Simulation summary

## ZnO (wurtzite, [V_O] = 6.25% of O sites, uncompensated), relaxed lattice, Zn48O45 simulation cell, single ferroelectric domain
HSE06 results
remark: not checked against measurements; may be wrong, to judge by measurements
piezoelectric charge constant d33: 8.5 pm/V
piezoelectric charge constant d31: -4.0 pm/V
piezoelectric charge constant d15: -7.4 pm/V
substrate-clamped piezoelectric response d33,f along c: 5.02 pm/V

## Al:HfO2 (polar Pca2_1, 12.5% cation substitution, dopants clustered on adjacent sites, compensating vacancies on 3.12% of O sites), stress-free Hf28Al4O62 cell, monodomain, 1 = long axis, 3 = polarization direction with fluorite as the nonpolar reference
HSE06 results
remark: not checked against measurements
piezoelectric charge constant d33: -2.8 pm/V
piezoelectric charge constant d31: -5.3 pm/V
piezoelectric charge constant d32: -0.2 pm/V
piezoelectric charge constant d15: -4.9 pm/V
piezoelectric charge constant d24: 4.4 pm/V
substrate-clamped piezoelectric response d33,f along c: -3.89 pm/V

## Sc,F-codoped polar orthorhombic ZrO2 (Pca2₁) with Sc on 3.12% of cation sites and F on 1.56% of anion sites, mechanically free, single Zr31ScO63F SQS, monodomain, long axis as 1, polarization as 3, sign of P taken from the fluorite reference
r²SCAN+rVV10 results
remark: not checked against measurements
piezoelectric charge constant d33: -2.5 pm/V
piezoelectric charge constant d31: -2.4 pm/V
piezoelectric charge constant d32: -3.1 pm/V
piezoelectric charge constant d15: -3.0 pm/V
piezoelectric charge constant d24: 8.0 pm/V
substrate-clamped piezoelectric response d33,f along c: -4.22 pm/V

## polar orthorhombic (Pca21) ZrO2 with Ga on 3.12% of the cation sites, Sc on 3.12% of the cation sites and compensating vacancies on 1.56% of the O sites, stress-free, one quasi-random Zr30GaScO63 cell, single domain, axis 1 the long one and 3 along the polarization as counted from fluorite
HSE06 results
remark: not checked against measurements
piezoelectric charge constant d33: -1.0 pm/V
piezoelectric charge constant d31: -4.2 pm/V
piezoelectric charge constant d32: -2.6 pm/V
piezoelectric charge constant d15: -4.0 pm/V
piezoelectric charge constant d24: 8.9 pm/V
substrate-clamped piezoelectric response d33,f along c: -2.89 pm/V